At the r2SCAN+rVV10 level, the reaction [C2H3O2]* + Ru(dmbd)(CO)3 → [C2H3O2]Ru(dmbd)(CO)2* + CO (Ru(dmbd)(CO)3 = tricarbonyl(2,3-dimethylbutadiene)ruthenium) at a full inhibitor layer of acetic acid (bound by AcOH → C2H3O2* + ½ H2; 7.6 per nm²) on bare Ru(0001) surface (1.57 nm² periodic slab model) (remark: not checked against measurements; an unconfirmed saddle) shows a TS energy relative to separated reactants of 1.95 eV and an activation barrier from the adsorbed state of 2.39 eV.
At the r2SCAN+rVV10 level, the reaction O-H* + MoCl5 → O-MoCl4* + HCl at a full inhibitor layer of (dimethylamino)trimethylsilane (bound by SiMe3(NMe2) + H* → SiC3H9* + C2H7N; 2.7 per nm²) on amorphous Al2O3 with 7.2 OH per nm² (1.11 nm² cell) (remark: not checked against measurements; one patch of a glass that a learned potential made; the slab has a lower form) shows a TS energy relative to separated reactants of 0.52 eV, an activation barrier from the adsorbed state of 1.19 eV, a transition-state destabilization by the inhibitor (positive if raised), inhibited minus uninhibited surface at their respective best sites of 1.83 eV, a reaction energy from the separated reactants to the adsorbed products of 0.14 eV and a reaction energy from the separated reactants to the separated products of -0.26 eV.
According to r2SCAN+rVV10, the reaction O-[C5H13O2Si]* + MoOCl4 → O-MoOCl3* + [C5H13O2Si]Cl at a full inhibitor layer of trimethoxy(propyl)silane (bound by Si(nPr)(OMe)3 + H* → SiC5H13O2* + CH4O; 2.8 per nm²) on amorphous SiO2 with 4.1 OH per nm² (1.45 nm² cell) (remark: not checked against measurements; one patch of a glass that a learned potential made; the slab has a lower form) has a TS energy relative to separated reactants of 1.44 eV, an activation barrier from the adsorbed state of 1.97 eV, a reaction energy from the separated reactants to the adsorbed products of 0.09 eV and a reaction energy from the separated reactants to the separated products of 0.91 eV.
At the r2SCAN+rVV10 level, the reaction N-H* + Ru(EtCp)2 → N-Ru(EtCp)* + EtCpH (Ru(EtCp)2 = bis(ethylcyclopentadienyl)ruthenium) at a full inhibitor layer of butanal (bound by butanal → C4H8O*; 0.9 per nm²) on a-Si3N4 with 4.3 NH2/nm² and 4.3 NH/nm² (1.16 nm² periodic slab model) (remark: not checked against measurements; its edge-sharing tetrahedra may be unusually reactive; one patch of a glass that a learned potential made; the slab has a lower form) shows a TS energy relative to separated reactants of 1.52 eV, an activation barrier from the adsorbed state of 2.59 eV, a transition-state destabilization by the inhibitor (positive if raised), inhibited minus uninhibited surface at their respective best sites of -0.10 eV, a reaction energy from the separated reactants to the adsorbed products of 0.70 eV and a reaction energy from the separated reactants to the separated products of 1.80 eV.